Relaxed structures from a DFT study of these cases:
- W on Ga's site with added H near the interface of amorphous Al2O3 on amorphous InGaZnO4
- W on Ga's site near the interface of amorphous Al2O3 on amorphous InGaZnO4

They can include metastable forms and reference structures, such as a clean host or a free molecule. Learned potentials proposed many of the starting structures, and made any amorphous part.

A periodic cell (Al52Ga19In20O158WZn20, net moment 1 μB), relaxed in r2SCAN:
270
Lattice="11 0 0 0 11 0 0 0 25.6374" pbc="T T T"
O 7.763 9.65 0.129
Ga 8.316 3.717 0.215
O 0.309 9.938 0.227
In 2.652 3.988 0.495
Zn 3.573 0.373 0.577
O 5.8 7.423 0.735
Zn 7.771 0.539 0.889
O 5.758 3.038 1.065
O 9.208 5.09 1.124
Ga 5.777 5.557 1.053
In 3.628 7.616 1.112
O 1.435 7.741 1.109
In 9.477 9.016 1.066
O 3.934 5.47 1.238
In 0.082 6.11 1.159
O 8.932 2.425 1.493
Zn 10.862 2.901 1.608
O 3.364 9.812 1.706
O 0.473 0.992 1.762
O 3.416 2.097 1.755
O 5.958 0.253 1.864
Zn 1.465 9.639 1.858
O 1.058 4.347 2.087
W 5.487 1.859 2.445
O 9.649 7.434 2.492
O 8.82 10.603 2.463
O 6.452 5.518 2.821
Zn 8.49 5.726 2.894
Ga 10.425 0.301 3.107
O 4.337 7.651 3.161
Zn 8.725 2.779 3.434
Ga 2.721 1.851 3.492
O 0.341 9.644 3.465
O 6.966 1.935 3.634
O 1.076 6.59 3.589
In 4.179 9.777 3.696
Ga 1.321 4.738 3.934
Ga 10.74 7.83 3.945
O 4.527 2.546 4.003
Zn 5.05 4.715 4.028
O 9.273 4.427 4.189
O 2.765 0.238 4.309
O 1.449 2.852 4.266
Zn 2.904 6.971 4.304
In 6.155 7.403 4.312
O 6.144 9.517 4.312
O 9.849 1.415 4.428
O 3.193 5.026 4.532
In 7.685 10.937 4.455
O 8.022 6.91 5.038
Zn 1.438 9.921 5.106
O 2.935 8.689 5.195
O 6.206 4.128 5.493
Ga 5.647 2.375 5.637
Zn 10.984 2.75 5.632
O 10.779 8.046 5.732
O 0.786 4.803 5.821
In 8.298 4.959 5.947
O 8.932 10.097 5.872
O 6.694 0.956 6.061
O 5.095 6.75 6.069
In 2.705 3.995 6.414
O 4.056 2.26 6.609
Zn 0.343 6.436 6.737
In 8.776 8.174 6.732
O 0.963 10.63 6.84
In 3.945 8.189 7.004
Zn 2.708 0.808 7.052
O 1.416 2.454 7.145
O 9.669 2.509 7.122
In 9.928 0.376 7.189
Zn 5.643 5.359 7.397
O 9.469 6.202 7.385
O 4.21 10.306 7.353
O 1.827 7.515 7.647
O 7.412 4.435 7.784
O 6.992 8.747 7.797
In 6.373 10.789 7.784
Ga 0.904 9.118 7.935
O 3.966 4.471 8.014
O 10.159 8.881 8.495
O 8.323 0.348 8.56
O 5.984 1.876 8.639
In 7.997 2.557 8.559
Ga 4.304 2.671 8.558
In 0.204 3.06 8.777
Zn 8.523 5.528 9.019
O 3.253 1.114 9.078
O 4.209 8.258 9.121
O 10.832 1 9.33
O 5.918 6.052 9.296
Ga 3.854 10.158 9.27
O 1.954 9.674 9.406
Zn 2.256 7.517 9.633
O 9.423 3.843 9.655
In 6.321 8.107 9.675
Zn 1.558 0.496 9.982
O 1.638 3.891 10.018
O 5.616 10.407 9.954
Ga 9.976 7.94 10.121
O 8.309 7.078 10.23
O 4.479 3.367 10.398
Ga 4.687 5.238 10.365
O 0.465 6.938 10.432
In 9.277 0.22 10.543
Zn 5.945 1.397 10.576
O 7.868 1.791 10.72
O 3.181 6.329 10.815
Ga 2.812 2.989 11.202
O 9.742 9.362 11.33
O 2.066 1.373 11.594
In 1.188 5.333 11.631
In 9.127 3.098 11.707
O 3.421 9.315 11.802
O 5.407 5.881 12.042
Zn 7.481 6.38 11.986
Ga 4.228 7.472 11.989
O 5.931 8.415 12.008
O 5.137 1.219 12.293
O 10.956 3.666 12.307
Zn 5.076 10.299 12.262
O 10.044 1.02 12.505
O 8.098 4.678 12.495
O 2.78 4.163 12.594
Ga 0.857 1.247 12.941
Ga 9.809 8.923 13.134
O 8.317 7.763 13.289
Ga 2.3 9.118 13.275
Zn 4.325 4.847 13.439
O 0.557 8.284 13.426
O 3.239 7.35 13.511
Ga 5.938 2.017 13.692
O 0.56 5.626 13.662
O 7.8 2.212 13.779
Ga 6.699 8.46 13.814
O 1.507 10.758 13.823
O 5.857 3.82 14.046
Al 0.042 4.007 14.104
Al 7.713 4.093 14.108
O 6.294 10.222 14.06
O 0.774 2.382 14.35
O 9.523 9.99 14.602
Al 0.649 7.006 14.662
In 9.317 1.106 14.774
O 9.403 3.84 14.877
O 7.435 5.605 15.084
O 3.106 9.265 15.075
O 5.717 7.629 15.243
O 4.112 5.71 15.336
Al 3.635 7.537 15.314
O 5.333 1.462 15.391
O 10.215 7.284 15.635
Al 1.922 10.475 15.558
Al 6.204 10.948 15.668
O 3.051 3.397 15.769
O 1.973 6.798 15.76
Al 5.798 5.734 15.854
O 0.674 4.267 16.01
Al 8.651 6.526 16.035
Al 1.377 2.519 16.063
Al 2.453 5.058 16.053
Al 9.83 9.025 16.105
O 7.845 0.344 16.224
O 2.225 1.004 16.28
O 8.171 8.275 16.342
O 0.49 9.704 16.341
Al 4.591 2.79 16.379
O 10.496 1.898 16.522
Al 9.772 3.597 16.686
O 5.715 4.14 16.795
O 5.538 9.777 16.791
Al 6.507 8.242 16.939
O 8.922 5.194 17.209
O 8.047 2.865 17.256
O 3.955 7.699 17.275
O 6.623 6.418 17.4
Al 7.252 4.387 17.639
O 2.748 10.21 17.725
Al 7.893 1.198 17.768
O 2.517 5.223 17.828
Al 4.194 9.342 17.837
O 4.273 1.973 17.897
O 1.533 2.61 18.03
Al 1.011 9.628 18.045
Al 2.63 1.083 18.116
Al 2.717 6.9 18.292
O 10.322 3.559 18.494
O 1.369 7.989 18.532
O 10.172 9.136 18.48
O 6.472 0.581 18.621
Al 10.874 1.822 18.615
Al 1.156 4.331 18.633
O 6.746 8.541 18.713
O 0.853 0.235 18.811
O 9.307 0.863 18.762
O 0.13 5.789 18.87
Al 9.462 5.1 19.197
Al 7.212 6.835 19.16
Al 10.704 7.483 19.247
O 8.953 6.89 19.326
Al 5.104 1.574 19.434
O 7.473 4.803 19.351
O 4.559 9.389 19.625
Al 9.493 10.336 19.62
Al 6.386 10.022 19.772
O 3.32 0.947 19.869
O 3.456 6.785 19.905
O 1.89 4.273 20.324
O 0.452 1.949 20.427
O 5.972 2.874 20.404
O 5.96 6.45 20.371
O 8.006 10.204 20.475
Al 0.989 0.232 20.692
Al 4.843 7.816 20.725
O 5.571 0.418 20.844
Al 6.156 4.688 20.801
O 2.085 9.778 20.825
O 9.779 4.76 20.924
Al 3.754 10.53 20.897
Al 2.947 5.527 21.024
O 0.12 7.523 20.977
O 10.461 10.393 21.052
Al 1.308 3.028 21.456
O 6.199 8.848 21.454
O 4.379 4.651 21.619
Al 6.599 1.725 21.744
Al 0.059 5.825 21.793
Al 1.687 8.197 21.755
O 3.631 8.204 22.021
O 1.821 6.306 22.135
Al 7.622 9.654 22.105
O 8.268 2.399 22.154
O 7.189 4.91 22.341
Al 8.88 4.244 22.368
O 1.024 0.493 22.512
O 2.709 2.484 22.471
O 0.448 4.003 22.617
O 3.87 10.923 22.692
Al 10.633 10.261 22.842
Al 4.136 3.437 22.877
O 7.035 0.174 22.95
O 5.617 2.48 23.044
O 9.088 9.102 22.954
O 9.787 5.976 23.072
Al 2.505 0.876 23.281
O 0.795 8.883 23.259
Al 4.198 7.928 23.65
Al 8.678 1.709 23.745
O 5.042 6.437 23.726
Al 5.377 10.834 23.653
Al 6.624 5.824 23.771
Al 9.314 7.504 23.757
O 9.993 0.555 24.146
O 9.324 3.554 24.14
O 7.619 7.244 24.238
O 5.434 9.156 24.199
Al 0.122 3.95 24.313
O 4.065 3.509 24.645
O 2.892 8.16 24.784
O 2.142 0.587 24.947
Al 5.637 2.52 24.91
O 5.023 0.841 25.029
O 7.473 2.001 25.045
Al 1.088 8.427 24.995
O 6.773 4.753 25.238
O 1.076 5.152 25.163
O 10.334 7.652 25.209
Al 6.663 8.408 25.224
O 0.534 2.588 25.356
Al 0.444 0.764 25.488

A periodic cell (Al52Ga19In20O158WZn20, net moment 1 μB), relaxed in r2SCAN:
270
Lattice="11 0 0 0 11 0 0 0 25.6374" pbc="T T T"
O 0.323 10.066 0.053
Ga 8.398 3.732 0.155
O 7.718 9.696 0.16
Zn 3.604 0.344 0.642
In 2.688 3.96 0.552
O 5.752 7.447 0.756
Zn 8.007 0.703 0.943
In 9.475 9.021 1.019
O 5.725 2.918 1.074
O 9.162 5.128 1.121
Ga 5.76 5.597 1.054
In 3.55 7.649 1.139
O 1.342 7.775 1.08
O 3.916 5.483 1.224
In 0.076 6.045 1.201
O 9.052 2.426 1.438
Zn 10.994 2.606 1.495
O 3.229 9.798 1.739
Zn 1.334 9.831 1.768
O 3.316 2.013 1.874
O 1.067 4.16 2.071
O 0.724 0.938 2.33
O 8.889 10.611 2.381
W 5.355 1.907 2.513
O 9.559 7.431 2.452
O 5.477 0.048 2.643
O 6.428 5.491 2.803
Zn 8.449 5.716 2.914
O 7.136 1.764 3.234
O 4.29 7.651 3.15
Ga 10.355 0.158 3.37
Ga 2.205 1.58 3.352
Zn 8.757 2.777 3.424
O 0.994 6.485 3.441
O 0.313 9.527 3.445
In 4.06 9.763 3.755
Ga 1.367 4.68 3.892
Ga 10.678 7.747 3.876
Zn 5.074 4.662 4.016
O 4.628 2.605 4.053
O 9.308 4.415 4.187
Zn 2.836 6.929 4.232
In 7.287 10.748 4.153
O 1.559 2.887 4.428
In 6.039 7.298 4.403
O 2.679 0.242 4.532
O 3.22 5.038 4.472
O 9.929 1.478 4.55
O 5.874 9.339 4.759
O 7.971 6.844 5.002
O 2.814 8.591 5.179
Zn 1.253 9.686 5.213
O 8.834 10.009 5.397
O 6.309 4.122 5.453
Ga 5.666 2.425 5.709
Zn 0.036 2.995 5.705
O 10.747 8.041 5.659
O 0.865 4.925 5.829
O 6.701 0.955 5.861
In 8.343 4.924 5.979
O 4.987 6.706 6.152
In 2.748 4.009 6.386
In 9.691 0.566 6.532
O 4.075 2.265 6.625
In 8.718 8.202 6.593
Zn 2.663 0.829 6.652
Zn 0.354 6.521 6.796
O 0.72 10.698 6.779
O 9.639 2.693 7.047
In 3.85 8.225 6.986
O 1.446 2.483 7.167
O 4.092 10.382 7.253
O 9.464 6.279 7.382
Zn 5.645 5.411 7.478
In 6.324 10.795 7.593
O 1.694 7.716 7.699
O 7.031 8.787 7.749
O 7.396 4.491 7.817
O 3.984 4.466 8.001
O 8.368 0.414 8.149
Ga 0.783 9.343 8.059
In 8.028 2.585 8.532
O 6.026 1.88 8.55
Ga 4.321 2.675 8.573
O 10.059 9.032 8.669
In 0.233 3.043 8.816
Zn 8.566 5.537 9.029
O 4.168 8.366 9.073
O 3.34 1.175 9.24
Ga 3.846 10.286 9.174
O 5.893 6.147 9.33
O 1.941 9.795 9.446
O 10.882 1.124 9.585
In 6.302 8.191 9.648
O 9.412 3.818 9.652
Zn 2.262 7.649 9.655
O 5.689 10.405 9.762
O 1.721 3.874 10.006
In 9.284 10.914 10.005
Zn 1.614 0.585 10.125
Ga 9.976 7.898 10.196
O 8.311 7.063 10.251
O 4.574 3.422 10.389
Ga 4.709 5.284 10.413
Zn 6.048 1.269 10.496
O 0.5 6.953 10.45
O 8.002 1.525 10.584
O 3.212 6.417 10.804
Ga 2.917 2.977 11.185
O 9.755 9.38 11.348
In 1.273 5.337 11.592
O 2.169 1.413 11.746
In 9.156 2.866 11.683
O 3.398 9.363 11.858
Zn 7.526 6.28 11.967
Ga 4.237 7.529 12.005
O 5.907 8.504 11.979
O 5.445 5.943 12.078
O 5.226 1.231 12.228
O 10.92 3.749 12.173
O 8.113 4.538 12.425
Zn 5.019 10.34 12.376
O 2.87 4.218 12.523
O 10.114 1.145 12.789
Ga 0.936 1.315 13.072
Ga 9.803 8.924 13.132
O 8.318 7.727 13.254
Ga 2.282 9.136 13.319
O 0.56 8.269 13.44
Zn 4.35 4.897 13.453
O 3.253 7.363 13.532
Ga 5.946 2.044 13.666
O 0.698 5.575 13.72
O 7.795 2.212 13.821
Ga 6.708 8.449 13.764
Al 10.987 4.01 13.913
O 1.498 10.773 13.906
O 5.863 3.839 14.05
Al 7.749 4.074 14.083
O 6.288 10.208 14.063
O 0.963 2.619 14.354
O 9.496 9.929 14.621
Al 0.69 6.987 14.673
In 9.318 1.058 14.785
O 9.475 3.91 14.865
O 7.463 5.587 15.066
O 3.123 9.272 15.107
O 5.745 7.63 15.23
Al 3.665 7.544 15.324
O 5.325 1.458 15.356
O 4.135 5.722 15.356
O 10.242 7.244 15.629
Al 1.94 10.472 15.621
Al 6.21 10.954 15.656
O 3.063 3.425 15.824
Al 5.83 5.714 15.843
O 1.998 6.813 15.804
Al 8.681 6.488 16.028
Al 1.383 2.555 16.101
Al 2.496 5.082 16.107
Al 9.843 8.979 16.096
O 7.849 0.321 16.228
O 2.225 1.028 16.294
O 10.521 1.898 16.448
Al 4.61 2.791 16.358
O 0.708 4.285 16.417
O 8.2 8.228 16.366
O 0.486 9.693 16.365
Al 9.832 3.6 16.691
O 5.743 4.122 16.789
O 5.556 9.786 16.792
Al 6.519 8.231 16.92
O 8.074 2.847 17.235
O 8.928 5.174 17.225
O 3.988 7.716 17.285
O 6.624 6.407 17.396
Al 7.276 4.36 17.636
O 2.737 10.214 17.714
Al 7.93 1.191 17.755
Al 4.202 9.362 17.818
O 4.296 1.948 17.866
O 2.619 5.244 17.876
Al 2.652 1.083 18.117
O 1.537 2.546 18.12
Al 0.998 9.614 18.063
Al 2.749 6.923 18.299
O 10.293 3.503 18.547
Al 1.131 4.35 18.458
O 10.175 9.098 18.492
O 6.505 0.584 18.618
O 1.392 7.994 18.567
Al 10.905 1.812 18.719
O 6.764 8.537 18.701
O 9.334 0.846 18.769
O 0.108 5.778 18.834
O 0.846 0.189 18.893
Al 7.22 6.824 19.142
Al 9.465 5.065 19.222
Al 10.706 7.454 19.248
Al 5.119 1.569 19.392
O 7.467 4.783 19.354
O 8.952 6.863 19.373
O 4.568 9.401 19.611
Al 9.513 10.31 19.608
Al 6.412 10.019 19.735
O 3.374 0.934 19.856
O 3.459 6.812 19.924
O 1.862 4.293 20.264
O 5.923 2.902 20.368
O 5.963 6.457 20.361
O 8.027 10.173 20.474
O 0.467 1.885 20.552
Al 4.834 7.81 20.718
Al 0.993 0.195 20.763
O 5.621 0.428 20.834
Al 6.146 4.707 20.787
O 9.785 4.702 20.948
O 2.13 9.825 20.943
Al 3.818 10.537 20.894
Al 2.939 5.508 20.986
O 0.162 7.496 20.964
O 10.481 10.348 21.059
Al 1.341 3.078 21.42
O 6.166 8.851 21.436
O 4.368 4.641 21.62
Al 6.532 1.791 21.671
Al 0.074 5.795 21.797
Al 1.725 8.144 21.765
O 3.645 8.177 22.041
O 8.191 2.361 22.145
O 1.846 6.276 22.14
Al 7.595 9.586 22.071
O 7.159 4.891 22.349
O 2.737 2.446 22.405
Al 8.854 4.221 22.392
O 0.518 4.008 22.63
O 3.973 10.911 22.689
O 0.995 0.412 22.794
Al 10.52 10.037 22.782
Al 4.129 3.438 22.893
O 9.026 8.953 22.884
O 7.085 0.112 23.002
O 9.789 5.977 23.035
O 5.588 2.423 23.055
Al 2.633 0.869 23.249
O 0.763 8.784 23.233
Al 8.397 1.364 23.608
Al 4.192 7.871 23.671
Al 5.419 10.782 23.723
Al 6.598 5.771 23.806
O 5.009 6.365 23.76
Al 9.268 7.423 23.782
O 9.81 0.363 23.918
O 9.308 3.674 24.117
O 5.447 9.095 24.188
Al 0.094 3.867 24.297
O 7.59 7.188 24.305
Al 0.495 0.652 24.721
O 4.052 3.424 24.669
O 2.873 8.148 24.78
O 2.301 0.672 24.923
Al 5.657 2.473 24.931
O 7.499 1.973 25.035
Al 1.064 8.414 24.985
O 5.137 0.756 25.141
O 0.373 2.361 25.202
O 1.049 5.007 25.223
O 10.303 7.674 25.195
O 6.73 4.686 25.265
Al 6.662 8.405 25.269

A periodic cell (Al52Ga19In20O158WZn20, charge +2, net moment 1 μB), relaxed in r2SCAN:
270
Lattice="11 0 0 0 11 0 0 0 25.6374" pbc="T T T"
O 0.307 10.072 0.098
Ga 8.402 3.728 0.158
O 7.742 9.715 0.213
Zn 3.629 0.278 0.587
In 2.712 3.977 0.551
O 5.78 7.478 0.796
Zn 8.06 0.639 0.884
O 5.785 2.92 1.113
Ga 5.794 5.631 1.087
In 3.561 7.622 1.122
O 1.348 7.769 1.091
In 9.494 9.007 1.073
O 9.206 5.075 1.18
In 0.095 6.045 1.209
O 3.95 5.48 1.256
O 9.035 2.374 1.444
Zn 10.992 2.626 1.477
O 3.252 9.74 1.702
Zn 1.361 9.804 1.774
O 3.405 2.054 1.857
O 1.085 4.152 2.086
O 5.315 0.147 2.284
O 0.768 0.966 2.304
W 5.403 1.891 2.523
O 9.619 7.427 2.505
O 8.916 10.607 2.484
O 6.455 5.515 2.853
Zn 8.496 5.71 2.944
O 4.339 7.615 3.156
Ga 2.269 1.589 3.3
O 7.09 1.749 3.283
Ga 10.446 0.2 3.369
Zn 8.812 2.743 3.393
O 1.052 6.479 3.473
O 0.371 9.549 3.492
In 4.174 9.722 3.671
Ga 1.365 4.651 3.909
Ga 10.759 7.756 3.927
O 4.69 2.614 4.036
Zn 5.082 4.721 4.095
O 9.271 4.372 4.211
O 2.821 0.201 4.35
Zn 2.881 6.926 4.257
In 6.155 7.35 4.334
O 1.576 2.829 4.426
O 6.134 9.434 4.366
In 7.647 10.843 4.416
O 3.215 5.018 4.512
O 9.835 1.423 4.559
O 8.031 6.854 5.043
Zn 1.493 9.849 5.119
O 2.944 8.603 5.189
O 6.295 4.079 5.496
Zn 10.981 2.829 5.676
O 10.792 7.972 5.708
Ga 5.652 2.385 5.762
O 0.802 4.806 5.8
O 8.974 10.062 5.798
O 6.698 0.932 5.962
In 8.331 4.915 5.988
O 5.107 6.699 6.083
In 2.701 3.913 6.352
O 4.041 2.206 6.608
In 8.804 8.148 6.719
Zn 0.369 6.41 6.766
O 0.943 10.61 6.807
Zn 2.694 0.776 7.03
In 3.947 8.147 7.001
In 9.921 0.424 7.098
O 9.651 2.564 7.136
O 1.403 2.438 7.188
O 4.21 10.273 7.313
O 9.489 6.17 7.397
Zn 5.644 5.359 7.453
O 1.823 7.519 7.65
In 6.381 10.765 7.729
O 7.408 4.444 7.821
O 7.016 8.724 7.766
O 3.96 4.434 7.944
Ga 0.895 9.123 7.944
O 8.333 0.353 8.479
O 10.152 8.852 8.475
O 5.982 1.87 8.57
In 7.998 2.562 8.583
Ga 4.288 2.664 8.564
In 0.206 3.052 8.814
Zn 8.544 5.516 9.047
O 3.272 1.084 9.065
O 4.21 8.247 9.105
Ga 3.865 10.145 9.238
O 10.846 0.974 9.276
O 5.901 6.059 9.321
O 1.959 9.671 9.393
Zn 2.258 7.505 9.633
O 9.428 3.829 9.685
In 6.327 8.116 9.666
O 5.657 10.383 9.864
Zn 1.571 0.494 9.972
O 1.644 3.902 10.024
Ga 9.976 7.925 10.111
O 8.303 7.077 10.221
O 4.478 3.376 10.381
Ga 4.697 5.242 10.415
O 0.462 6.921 10.417
In 9.293 0.205 10.48
Zn 5.959 1.322 10.525
O 7.867 1.76 10.677
O 3.185 6.334 10.826
Ga 2.82 3 11.206
O 9.733 9.358 11.294
O 2.07 1.385 11.576
In 1.176 5.327 11.64
In 9.111 3.052 11.738
O 3.423 9.332 11.79
Zn 7.495 6.381 11.995
Ga 4.231 7.486 11.99
O 5.928 8.432 11.988
O 5.413 5.893 12.071
O 5.158 1.215 12.251
O 10.956 3.643 12.316
Zn 5.042 10.305 12.338
O 10.042 1.01 12.416
O 8.108 4.675 12.487
O 2.781 4.165 12.6
Ga 0.836 1.265 12.901
Ga 9.803 8.948 13.105
O 8.317 7.78 13.269
Ga 2.284 9.125 13.254
O 0.543 8.29 13.401
Zn 4.322 4.849 13.455
O 3.226 7.369 13.501
Ga 5.959 2.016 13.653
O 7.826 2.216 13.733
O 0.534 5.624 13.658
Ga 6.7 8.465 13.804
O 1.49 10.771 13.782
O 5.862 3.813 14.036
Al 0.014 4.005 14.111
Al 7.708 4.108 14.105
O 6.282 10.226 14.054
O 0.662 2.328 14.369
Al 0.634 7.015 14.644
O 9.516 10.022 14.569
In 9.344 1.14 14.779
O 9.381 3.837 14.897
O 7.431 5.626 15.075
O 3.084 9.284 15.063
O 5.71 7.646 15.234
O 4.106 5.724 15.327
Al 3.618 7.553 15.303
O 5.34 1.475 15.352
Al 1.894 10.497 15.515
O 10.205 7.303 15.62
O 3.032 3.403 15.736
O 1.959 6.807 15.744
Al 6.209 10.968 15.659
Al 5.794 5.759 15.849
O 0.662 4.265 15.998
Al 2.443 5.067 16.036
Al 8.646 6.542 16.034
Al 1.353 2.523 16.062
Al 9.814 9.046 16.066
O 7.853 0.372 16.211
O 2.204 1.012 16.265
Al 4.593 2.813 16.327
O 8.162 8.298 16.323
O 0.469 9.735 16.319
O 10.487 1.911 16.574
Al 9.759 3.614 16.709
O 5.712 4.16 16.78
O 5.534 9.801 16.785
Al 6.5 8.262 16.927
O 8.922 5.217 17.219
O 8.043 2.894 17.276
O 3.944 7.718 17.261
O 6.624 6.438 17.397
Al 7.24 4.418 17.644
O 2.733 10.236 17.733
Al 7.905 1.223 17.757
O 4.271 1.985 17.841
O 2.506 5.236 17.81
Al 4.177 9.364 17.811
O 1.532 2.613 18.043
Al 0.995 9.649 18.017
Al 2.638 1.1 18.089
Al 2.704 6.915 18.273
O 10.33 3.572 18.521
O 1.37 8.019 18.527
O 10.168 9.146 18.468
O 6.475 0.609 18.601
Al 10.873 1.829 18.611
Al 1.157 4.346 18.63
O 6.744 8.563 18.702
O 0.836 0.235 18.84
O 9.298 0.887 18.786
O 0.133 5.802 18.894
Al 9.46 5.113 19.221
Al 7.216 6.859 19.155
Al 10.707 7.501 19.239
O 8.955 6.908 19.348
Al 5.097 1.612 19.373
O 7.463 4.837 19.36
O 4.552 9.423 19.609
Al 9.496 10.343 19.598
Al 6.392 10.055 19.729
O 3.354 0.978 19.84
O 3.443 6.805 19.892
O 1.918 4.284 20.307
O 5.909 2.948 20.355
O 5.953 6.493 20.371
O 0.487 1.929 20.506
O 8.011 10.183 20.462
Al 0.983 0.235 20.707
Al 4.815 7.841 20.703
O 5.607 0.471 20.825
Al 6.141 4.748 20.804
O 9.77 4.741 20.947
O 2.115 9.865 20.94
Al 3.802 10.581 20.872
Al 2.949 5.548 21.023
O 0.144 7.556 20.962
O 10.473 10.397 21.043
Al 1.342 3.074 21.453
O 6.137 8.886 21.45
Al 6.527 1.835 21.649
O 4.372 4.683 21.662
Al 0.048 5.846 21.786
Al 1.706 8.182 21.766
O 3.624 8.163 22.036
O 8.19 2.39 22.146
O 1.812 6.304 22.134
Al 7.591 9.597 22.058
O 2.737 2.464 22.446
Al 8.855 4.25 22.401
O 7.157 4.922 22.369
O 0.497 4.022 22.628
O 3.955 10.916 22.674
O 0.968 0.448 22.81
Al 10.519 10.076 22.766
Al 4.135 3.456 22.91
O 9.026 8.981 22.879
O 7.088 0.121 22.995
O 5.598 2.449 23.05
O 9.784 6.012 23.04
O 0.752 8.818 23.246
Al 2.618 0.869 23.253
Al 8.385 1.369 23.589
Al 4.19 7.891 23.669
Al 5.415 10.795 23.682
Al 6.606 5.8 23.833
O 5.014 6.393 23.819
Al 9.27 7.459 23.788
O 9.793 0.374 23.945
O 9.311 3.717 24.136
O 5.439 9.121 24.211
Al 0.099 3.882 24.298
O 7.596 7.224 24.329
Al 0.482 0.659 24.73
O 4.087 3.443 24.694
O 2.864 8.149 24.781
O 2.29 0.664 24.934
Al 5.672 2.474 24.922
O 7.505 1.99 25.03
Al 1.057 8.423 24.989
O 5.135 0.773 25.098
O 0.369 2.373 25.207
O 1.07 5.007 25.237
O 10.298 7.68 25.219
O 6.756 4.722 25.308
Al 6.663 8.438 25.284
